crystal  system  method  remark  binding energy E$_b$ of the hafnium 4f7/2 level with respect to the vacuum level of the surface without adsorbates (calibrated to one measured line) [eV]
fluorinated monoclinic HfO$_2$(001) surface with 7.6 bridging F atoms per nm²  surface Hf atom (bonded to 4 O and 2 F, and to O of the adsorbate; 1.1 Å below the adsorbate-free surface's top heavy atom) beside intact adsorbed N2O, coverage 0.95 per nm²  HSE06 ΔSCF on r2SCAN+rVV10 geometries  its lab check passed, but had no case like this; one of several forms of this termination; the surface is metastable, as it has a lower form; its calibration, in a metal, may not carry over; less sure for a transition metal in a compound  22.79